Formula; Space group; System; Functional; Remark; Result
TlGaF6; R-3; neutral Tl vacancy, 32-atom cell; r²SCAN; -; "calculated width of the largest electronic gap close to EF 3.358 eV; calculated HOMO-LUMO gap 0.035 eV"
InMnF₃; C2/m, no. 12; -; HSE; not the ground state; "lattice parameter along the a axis 10.85 angstrom; lattice parameter b 4.158 angstrom; lattice parameter c 8.457 angstrom; crystal density 3.990 g/cm3; average nearest-neighbour interatomic distance 2.112 angstrom; β (conventional cell) 98.39 °"
CaCo₂B₂N; I4/mmm, no. 139; -; GGA-PBEsol; -; "speed of sound (shear waves, polycrystal) 4.072 km/s; Debye temperature ΘD from the average sound velocity 626.4 K"
ordered AlP₀.₂Sb₀.₈; R3m, no. 160; Pb_Al (site 1 of 5), site fraction 1/20; SOGGA11; doubtful: the moment doesn't fit the electron count, so bands are partly filled on this k-mesh; calculated HOMO-LUMO gap 0.000 eV